Calculated properties

1. amorphous indium gallium zinc oxide with an atomic ratio of In:Ga:Zn = 3:2:1, O atom (bonded to 1 In and 2 Zn at 1.89 to 2.06 Å), no defects, quench #3: r²SCAN (remark: such values missed their lab check; a learned potential made the glass) ¹⁷O quadrupole coupling constant (C_Q) 6.31 MHz, EFG asymmetry parameter η 0.36
2. the gas-phase oxygen transfer Pt(CH3)2(CO) + N2O → PtO(CH3)2(CO) + N2: ωB97M-V//ωB97X-D3(BJ) (remark: this method missed its lab check on activation energies; a lower saddle may exist; a far lower saddle may exist) enthalpy of activation at 298 K (singlet pathway, from separated reactants) 136.2 kJ/mol
3. ferroelectric orthorhombic hafnium oxide, complex formed by O-site N and Hf-site Zr, charge 0, spin 1/2, on the O site with 3 Hf at a mean 2.10 Å, about C1 symmetry, nucleus: O with 3 Hf at 2.04 to 2.14 Å, 2.81 Å from the atom with the most spin: r2SCAN on HSE06 geometries (remark: the electron may be partly the host's own) ¹⁷O quadrupolar coupling constant CQ 1.83 MHz, Voronoi atomic spin population ρ 0.025 electrons
4. the product complex of the gas-phase ligand exchange Rh(acac)(cod) + SiH2I2 → Rh(cod)I + SiH2IOC(CH3)(CHC(CH3)(O)), singlet; acac: acetylacetonate, cod: 1,5-cyclooctadiene: r2SCAN-D4//ωB97X-D3(BJ) (remark: not checked against measurements) enthalpy change from the free reactants at 298 K -79.7 kJ/mol
5. P21/c HfO2 with 6.25% of the cations replaced by Sn, 0% biaxial strain relative to the polar phase's (111) plane, lowest-energy orientation for this phase, one Hf30Sn2O64 SQS cell: r2SCAN+rVV10 (remark: not checked against measurements; the monoclinic phase is strongly distorted) energy relative to the polar orthorhombic Pca2_1 film 31.6 meV per formula unit
6. bare Rh(111), band of the rock of NH2 bonded to two Rh (2 modes per cell) at the reacting site after the step N2H4 → NH2* + NH2* (N2H4 dissociates at its N-N bond), 1.0 nm² cell: GGA-PBEsol (remark: not checked against measurements; the product may have lower forms) IR band intensity per simulation cell (electric field along the surface normal) 0.0 km/mol
7. clean, distorted cubic TaN(100) surface, F atom (bonded to Ta of the surface) of adsorbed atomic F, coverage = 0.65/nm2: PBEsol ΔSCF on r2SCAN+rVV10 geometries (remark: not checked against measurements; the thin slab distorts; the surface is metastable, as it has a lower form; the slab is probably too thin, so it may be 0.4 eV off) F 1s binding energy shift relative to F bonded to H in gas-phase HF (work function of the adsorbate-free surface added) -6.52 eV
8. Ge vacancy near the SiO2/strained Si0.75Ge0.25(110) interface (in-plane lattice parameter of Si), 4.8 Å into Si0.75Ge0.25 from interface 1, 1 Ge/3 Si-bonded site, EF at VBM(Si0.75Ge0.25), Ge reservoir: r²SCAN (remark: one site in one model; the carrier is trapped on other atoms nearby; not checked against measurements) defect formation energy in charge state -1 3.61 eV
9. Sr single atom + V_Se(top) in free-standing InSe monolayer: rev-vdW-DF2 on r2SCAN+rVV10 geometries (remark: the same calculation in r2SCAN+rVV10 missed its lab check) transition-state energy relative to the isolated atom, for passage through the sheet -1.77 eV, energy of the penetration transition state referenced to the adatom on the pristine sheet -0.15 eV
10. bare (1-102)-oriented α-Al2O3 surface, etch step *AlCl + HCl(g) → *AlCl-Cl + H (on 1 O) (HCl splitting its H-Cl bond; once the site has reacted with 1 HCl), 1.22 nm² surface cell: HSE06-D3(BJ)//r2SCAN+rVV10 calculated energy gap Eg of the thin slab with its surface states prior to the reaction 5.71 eV, vacuum-aligned HOMO level of the starting slab -7.78 eV, vacuum-aligned LUMO level of the starting slab -2.07 eV
11. wurtzite gallium nitride (P6_3mc), complex formed by N-site O and N-site S, M_tot = 1 μ_B at q = +1, M_tot = 0 μ_B at q = 0: HSE06 + one-dimensional multiphonon theory (remark: one charge is never the lowest (negative U); the pair isn't bound at some charges; one vibration describes it poorly; such values missed their lab check badly, and real capture can be far faster) hole capture cross section by direct multiphonon emission at 300 K for the defect in charge state 0 3.9e-23 cm², hole capture cross section by direct multiphonon emission at 150 K for the defect in charge state 0 2.3e-24 cm², hole capture cross section by direct multiphonon emission at 450 K for the defect in charge state 0 5.6e-22 cm², hole capture coefficient Cp at 300 K by direct multiphonon capture, initial charge state 0 3.9e-16 cm³/s, local Arrhenius activation energy of the cross-section for capturing a hole at charge 0, near 300 K 0.15 eV
12. PH3 adsorbed on the clean RuO2(110) surface, coverage 0.85 per nm², reacted: split into PH2 (on O and Ru) and H (on Ru), 1 P-H bond opened: rev-vdW-DF2 (remark: the same calculation in r2SCAN+rVV10 missed its lab check; other products may be lower) reactive adsorption energy relative to the gas-phase molecule (negative = exothermic) -1.95 eV
13. Ni_ad on free-standing monolayer PdS2 (pentagonal): rev-vdW-DF2 (remark: depends on the cell's size; not checked against measurements) E_form (neutral, fcc Ni reference) 1.40 eV
14. clean (0001) surface of hexagonal La2O3, C atom (bonded to 3 H and Si; one of 2 alike) of intact adsorbed SiMe2(NMe2)2, coverage = 0.83/nm2: HSE06 ΔSCF on r2SCAN+rVV10 geometries (remark: its lab check passed, but had no case like this; a little less sure, as it converged slowly) C 1s binding energy (referenced to the vacuum level of the adsorbate-free surface, calibrated to one measured line) 288.20 eV
15. gaseous CHBrI2, name: bromodiiodomethane: G0W0@ωB97X-D3(BJ)//ωB97X-D3(BJ) IE of occupied level 1, numbered from the top with degenerate levels merged 9.5 eV, IE of occupied level 2, numbered from the top with degenerate levels merged 10.0 eV, IE of occupied level 3, numbered from the top with degenerate levels merged 10.3 eV, IE of occupied level 4, numbered from the top with degenerate levels merged 11.0 eV, IE of occupied level 5, numbered from the top with degenerate levels merged 13.7 eV, IE of occupied level 6, numbered from the top with degenerate levels merged 14.0 eV
16. cubic diamond (carbon), complex formed by B on a lattice site and Mg on a lattice site, charge +1, spin 1, about C3v symmetry, nucleus: Mg with 1 B at 1.87 Å and 11 C at 1.92 to 2.57 Å, part of the defect, 1.92 Å from the atom with the most spin: PBEsol on HSE06 geometries magnesium-25 quadrupole coupling constant eQV_zz/h 1.07 MHz, Voronoi atomic spin population ρ 0.114 electrons